Simulation summary

crystal & case & theory & remark & adsorbate-induced vacuum level shift relative to the adsorbate-free surface [eV] \\
\hline
a-SiO₂ (4.1 OH/nm²) & adsorbed product of the step O-H* + O-ZnMe* → (O)2Zn* + CH4 (earlier: ZnMe2 binds at O-H and loses Me as CH4), θ = 0.69 nm⁻² & r²SCAN on r²SCAN+rVV10 geometries & one small patch, and a learned potential made the glass; the surface is metastable, as it has a lower form; the product may have lower forms & 0.01 \\
unpassivated germanium (100) in the p(2×2) tilted-dimer structure & intact adsorbed HfI4, θ = 0.78 nm⁻² & r²SCAN on r²SCAN+rVV10 geometries & - & -0.11 \\
hydroxyl-covered monoclinic ZrO₂(1̄11) with a bridging OH density of 4.5 × 10¹⁴ cm⁻² & intact adsorbed AlMe2(OiPr), θ = 0.75 nm⁻² & r²SCAN on r²SCAN+rVV10 geometries & a bond of the surface opens & 0.18 \\
OH-terminated α-Al₂O₃(0001) with terminal and bridging OH densities of 5.1 and 5.1 nm⁻², respectively & intact adsorbed MeOH, θ = 0.73 nm⁻² & r²SCAN on r²SCAN+rVV10 geometries & a bond of the surface opens & -0.87 \\